Calculated properties

## Pt3ZnO6 [Cmmm, No. 65], neutral vacant zinc site, Zn-rich
r²SCAN results
formation energy before relaxation: 3.72 eV
total moment difference (final − initial): 0.0 μ_B

## Si2CN4 [Aea2, No. 41], vacant nitrogen site, site 8b at 0.03 0.09 0.06
r²SCAN with HSE06 band edges results
remark: further charges may be stable
(1+/0) level relative to the valence band maximum: 2.94 eV
(1+/0) level's depth below the conduction band minimum: 2.83 eV
(0/1-) level relative to the valence band maximum: 3.94 eV
(0/1-) level's depth below the conduction band minimum: 1.83 eV